Computed values

Compound  System  Method  Remark  C_Q (e²qQ/h) of ¹⁷O [MHz]  Asymmetry ηQ of the quadrupole coupling tensor
amorphous In-Ga oxide (In:Ga = 1:5)  O atom (bonded to 3 Ga; 3.31 Å from the defect) at interstitial H (charge +1; as a hydroxyl; nearest metals Ga at 2.3 Å, Ga at 2.6 Å, Ga at 2.8 Å, Ga at 2.8 Å and Ga at 2.8 Å)  r²SCAN  such values missed their lab check; a learned potential made the glass  6.36  0.13